Simulation summary

gas-phase abstraction Co(tmeda)Cl2 + CH3 → Co(tmeda)Cl + CH3Cl, tmeda: tetramethylethylenediamine | ωB97M-V//ωB97X-D3(BJ) (remark: this method missed its lab check on transition metals' reaction enthalpies) | heat of reaction ΔH at 298 K: 54.8 kJ/mol | ΔGr at 1 bar and 100 °C: 48.4 kJ/mol | ΔGr at 1 bar and 200 °C: 47.4 kJ/mol | ΔGr at 1 bar and 300 °C: 46.7 kJ/mol | ΔGr at 1 bar and 400 °C: 46.2 kJ/mol